r²SCAN gives Ba4PI5 [C2/m, No. 12] an average distance d_avg from I to the 3 nearest atoms of 3.496 Å. r²SCAN+D3(BJ) predicts that Bi4Se4I3Cl [Cm, No. 8] has an average distance d_avg from I to the 3 nearest atoms of 3.241 Å and an average distance d_avg from Cl to the 3 nearest atoms of 2.944 Å. r²SCAN gives Ba4PI4Br [C2/m, No. 12] an average distance d_avg from I to the 3 nearest atoms of 3.466 Å and an average distance d_avg from Br to the 3 nearest atoms of 3.415 Å. rVV10 predicts that CdSn2I3Br3 [Cm, No. 8] has an average distance d_avg from I to the 3 nearest atoms of 3.132 Å and an average distance d_avg from Br to the 3 nearest atoms of 3.016 Å. r²SCAN+D3(BJ) gives Bi4Se4IBr3 [Cm, No. 8] an average distance d_avg from I to the 3 nearest atoms of 3.241 Å and an average distance d_avg from Br to the 3 nearest atoms of 3.093 Å.